Calculations on RuCoNi<sub>2</sub>Si<sub>8</sub> (space group R-3m) (at 12 GPa) with HSE06 yield a N(E) within ~0.4 eV of E<sub>F</sub> of 0.192 states/eV per atom.
Calculations on HgInBr<sub>4</sub> (space group P-1) with MACE-MPA-0+D3(BJ) (machine-learned potential) yield a frequency of the lowest Γ-point optical mode (negative values denote imaginary frequencies) of 20.73 1/cm.
With r²SCAN, we obtain for BeCu2ZrS4 (space group I-42m) (remark: doubtful) a harmonic average of the effective mass of holes over crystal directions of 1.163 m₀.
Calculations on Be3HgS4 (space group P-43m) with PBEsol yield a volume of 17 A^3/atom.
With LAK, we obtain for MnFe<sub>2</sub>Sn<sub>3</sub> (space group Cmmm) a total magnetic moment per atom of 1.3 μB per atom.
With MACE-MPA-0 (machine-learned potential), we obtain for Fe<sub>2</sub>As<sub>2</sub>O<sub>7</sub> (space group P2<sub>1</sub>/c) (remark: doubtful: it relaxed to a cell whose proportions differ from the given one's by over 8%; without LO-TO splitting) a highest optical phonon frequency at Γ of 859 1/cm.
With HSE03, we obtain for Co<sub>2</sub>Ag<sub>3</sub>Ir<sub>3</sub> (space group Amm2) a N(E) within ~0.2 eV of E<sub>F</sub> of 0.429 states/eV per atom, a spin polarization ratio near the Fermi energy of -35.94 % and a largest atomic spin magnetic moment of 2.337 μ_B.
Calculations on Ti<sub>2</sub>Co<sub>3</sub>Rh<sub>3</sub> (space group R-3m) with RPA@r2SCAN yield a formation energy per atom of -0.4 eV per atom.
With MACE-MPA-0 (machine-learned potential), we obtain for Ga<sub>2</sub>Al<sub>6</sub>N<sub>6</sub>AsP (space group Cm) (+2% uniaxial strain along [100]) an energy difference ΔE with respect to the unstrained lattice of 2.800 meV/atom and a longitudinal stress in uniaxial tension (+) or compression (−) of 3.447 GPa.
With MS-B86bl, we obtain for LiLuNiPb (space group F-43m) (+1% biaxial strain in the (001) plane) (remark: doubtful: the gap is so narrow that the bands may be inverted) a harmonic average of the effective mass of holes over crystal directions of 0.216 m₀.
Calculations on ZnGaAlS<sub>4</sub> (space group I-4) (+1.2% biaxial strain in the (001) plane) with HSE06@PBE yield a computed minimum direct band gap of 3.933 eV.
Calculations on Y<sub>2</sub>Ru<sub>3</sub>Cu (space group R-3m) with SCAN yield a N(E) within ~0.2 eV of E<sub>F</sub> of 0.938 states/eV per atom.
Calculations on CaAg<sub>6</sub>Ge<sub>2</sub> (space group P4/mmm) (-1% biaxial strain in the (001) plane) with r²SCAN yield a computed VBM–CBM gap of 0.0 eV.
Calculations on V2FeCo3 (space group C2) with r²SCAN (remark: doubtful) yield a N(E) within ~0.2 eV of E<sub>F</sub> of 0.946 states/eV per atom, a spin polarization ratio near the Fermi energy of -28.89 % and a largest atomic spin magnetic moment of 2.429 μ_B.
Calculations on silicon ditelluride (space group Pa-3) (+0.8% uniaxial strain along [111]) with r²SCAN yield a N(E) within ~0.4 eV of E<sub>F</sub> of 0.558 states/eV per atom, an energy difference ΔE with respect to the unstrained lattice of 0.355 meV/atom and a longitudinal stress in uniaxial tension (+) or compression (−) of 0.501 GPa.
With PBEsol, we obtain for TiPt2CoGe2 (space group P-6m2) (at 6 GPa) a N(E) within ~0.2 eV of E<sub>F</sub> of 0.925 states/eV per atom, a spin polarization ratio near the Fermi energy of -4.87 % and a largest atomic spin magnetic moment of 0.382 μ_B.